Calculated properties

| Compound | Symmetry | Case | Functional | Remark | Result |
|---|---|---|---|---|---|
| Al$_{3}$AsPSb | No. 20 | - | LAK | - | theoretical widest gap near the Fermi level 1.839 eV; theoretical gap between filled and empty levels 1.839 eV |
| GaIn$_{4}$Se$_{2}$Te$_{3}$ | No. 12 | neutral Ga antisite on the In site (Ga$_{\mathrm{In}}$) (site 1 of 2), 30-atom supercell, elemental reference states | PET-OMat-S (machine-learned potential) | - | defect formation energy 0.22 eV |
| tantalum manganese boride TaMnB$_{4}$ | No. 191 | Cu incorporated on the Mn sublattice (Cu$_{\mathrm{Mn}}$), 1 in every 8 substituted | PBEsol | - | lattice constant a 3.047 Å; lattice constant c 6.143 Å; mean distance from the doped site to its 12 nearest neighbours 2.284 Å; change in volume per atom 0.365 % |
| intermetallic CoCu$_{5}$Al | No. 160 | (11$\bar{2}$0) surface, 5.1 Å thick film | r2SCAN+rVV10 | doubtful: it includes the strain energy of another functional's geometry | surface energy 1.94 J/m2 |
| Na₂RuF₆ | P3̄1m, No. 162 | rubidium incorporated on the sodium sublattice, 1-in-6 replacement | BEEF-vdW | - | density of states within about 0.4 eV of the Fermi level 0.375 states/eV per atom; spin polarisation near the Fermi level -97.61 %; net spin moment of the cell 6 μB; largest spin moment on one atom 1.567 μB |
| CaScPt2Ga2 | P-3m1 | Hf substituting for Sc, 1 in 6 | HSE06 | - | density of states within about 0.4 eV of the Fermi level 0.458 states/eV per atom |
| intermetallic MoPt$_{4}$Ni$_{3}$ | No. 12 | - | r²SCAN | - | density of states within about 0.4 eV of the Fermi level 1.056 states/eV per atom; spin polarisation near the Fermi level -31.01 %; largest spin moment on one atom 0.975 μB |
| Ca3Ni2Sn4 | C2/m | Al substituting for Sn (9-fold site), 1 in 16 | r2SCAN+rVV10 | - | density of states within about 0.4 eV of the Fermi level 0.485 states/eV per atom |
| L12 Ir$_{3}$V | - | Ga incorporated on the Ir sublattice (Ga$_{\mathrm{Ir}}$), 1 in every 24 substituted | HSE06 | - | density of states within about 0.4 eV of the Fermi level 0.381 states/eV per atom |
| gallium aluminum phosphide Ga$_{3}$Al$_{5}$P$_{8}$ | No. 38 | Si incorporated on the Ga sublattice (Si$_{\mathrm{Ga}}$) (site 2 of 2), 1 in every 6 substituted | r²SCAN | doubtful | substitution energy 1.56 eV |
| KRbS$_{4}$Sb$_{2}$ | No. 5 | neutral S self-interstitial (S$_{\mathrm{i}}$), 32-atom supercell, elemental reference states | PBEsol+D3 | doubtful: it includes the strain energy of another functional's geometry | defect formation energy 0.34 eV |
| lanthanum gallium silicide La$_{8}$Ga$_{2}$Si | No. 2 | neutral Ga self-interstitial (Ga$_{\mathrm{i}}$), 33-atom host supercell | LDA | - | density of states within about 0.4 eV of the Fermi level 1.058 states/eV per atom |
| intermetallic Ti$_{2}$RuRh | No. 225 | (110) surface, 8.6 Å thick film | PBEsol | - | surface energy 2.22 J/m2 |
| Ag$_{3}$Cd$_{2}$HgP$_{3}$S$_{12}$ | No. 5 | - | LDA | doubtful: it includes the strain energy of another functional's geometry | energy of mixing from AgHgPS4 and AgCdPS4 in the I-4 structure -0.194 meV/atom |
| As$_{2}$Bi$_{4}$Po$_{6}$Se$_{3}$ | No. 12 | - | r2SCAN+D3(BJ) | - | mean distance from As to its 6 nearest neighbours 3.011 Å; mean distance from Bi to its 6 nearest neighbours 3.080 Å |
| stannite Cu2HgSiTe4 | I-42m | Ru substituting for Hg, 1 in 4 | HSE06 | doubtful: it includes the strain energy of another functional's geometry | substitution energy 2.05 eV |
| intermetallic Ni$_{3}$In$_{2}$Bi | No. 187 | neutral Bi antisite on the Ni site (Bi$_{\mathrm{Ni}}$), 36-atom supercell, elemental reference states | MACE-MPA-0 (machine-learned potential) | - | defect formation energy 2.70 eV |
| B2 CuPd | - | Mg incorporated on the Pd sublattice (Mg$_{\mathrm{Pd}}$), 6.25% Mg substitution | PBEsol | - | density of states within about 0.4 eV of the Fermi level 0.671 states/eV per atom |
| intermetallic CrFeRh$_{14}$ | No. 123 | neutral Rh vacancy (V$_{\mathrm{Rh}}$) (site 2 of 5), 32-atom host supercell | r²SCAN | - | density of states within about 0.4 eV of the Fermi level 1.159 states/eV per atom; spin polarisation near the Fermi level 12.36 %; largest spin moment on one atom 3.394 μB |
| AsCuSe | No. 62 | Si incorporated on the As sublattice (Si$_{\mathrm{As}}$), 1 in every 8 substituted | r2SCAN+SOC | doubtful: it includes the strain energy of another functional's geometry | substitution energy -0.13 eV |
| intermetallic Ca$_{2}$PtAu | No. 38 | neutral Ca antisite on the Au site (Ca$_{\mathrm{Au}}$), 24-atom host supercell | PBEsol | - | density of states within about 0.4 eV of the Fermi level 0.447 states/eV per atom |
| CsRbH2Br2Cl2 | C2 | - | r²SCAN | - | volume 31.0 Å³/atom |
| intermetallic Sc$_{5}$Rh$_{6}$Ga | No. 71 | neutral Sc vacancy (V$_{\mathrm{Sc}}$) (site 2 of 3), 24-atom host supercell | r²SCAN | - | density of states within about 0.4 eV of the Fermi level 0.323 states/eV per atom |
| calcium metavanadate | No. 15 | (010) surface, 9.8 Å thick film | r²SCAN | - | ionization energy 8.05 eV |
| SrAg2GaGe | I4mm | (100) surface, 6.7 Å film | PBEsol+D3(BJ) | doubtful: it includes the strain energy of another functional's geometry | surface energy 1.38 J/m2 |
| intermetallic Ti$_{4}$MoCo$_{3}$ | No. 123 | Sc incorporated on the Ti sublattice (Sc$_{\mathrm{Ti}}$) (next to 4 Co, 4 Mo and 6 Ti), 1 in every 16 substituted | r²SCAN | - | substitution energy 0.68 eV |
| FrTl2Cl3 | I4/mmm | neutral Cl vacancy (next to 1 Fr and 5 Tl), 30-atom cell | SOGGA | - | net spin moment of the cell 0.999 μB; largest spin moment on one atom 0.096 μB |
| aluminum | - | (001) thin film, thickness ~12 Å, Ni replacing the outermost Al atoms | LDA | - | theoretical band gap 0.00 eV |
| intermetallic Rh$_{2}$CoAl$_{3}$ | No. 123 | (110) surface, 8.3 Å thick film | HISS | - | theoretical band gap 0.00 eV |
| Nb6CN2 | P-31m | (10-10) surface, 13.8 Å film | HSE06 | - | theoretical band gap 0.00 eV |
| CHfNTa | No. 156 | (11$\bar{2}$0) surface, 4.6 Å thick film | HSE06 | - | density of states within about 0.2 eV of the Fermi level 0.576 states/eV per atom |
| calcium rhodium nickel germanide Ca$_{2}$RhNiGe$_{2}$ | No. 115 | neutral Ca vacancy (V$_{\mathrm{Ca}}$), 24-atom host supercell | PBEsol | - | density of states within about 0.4 eV of the Fermi level 0.729 states/eV per atom |